Computed values

Calculations on (Be, Sn) co-doped layered hexagonal GaN with 25% Be and 25% Sn on the cation sites, layers held flat (unstressed, disorder represented by a single Ga24Be12Sn12N48 quasirandom cell) with r2SCAN+rVV10 yield a mean Bader charge of Ga of 1.67 e, a mean Bader charge of Be of 1.74 e, a mean Bader charge of Sn of 2.10 e and a mean Bader charge of N of -1.79 e.
With r2SCAN+rVV10, we obtain for layered hexagonal (held flat) GaN with Mg on 8.33% of the cation sites and Hf on 8.33% of the cation sites (clamped to the wurtzite phase's (0001) plane at +2% biaxial strain, one quasi-random Ga40Mg4Hf4N48 cell) a mean Bader charge of Ga of 1.69 e, a mean Bader charge of Mg of 1.71 e, a mean Bader charge of Hf of 2.36 e and a mean Bader charge of N of -1.75 e.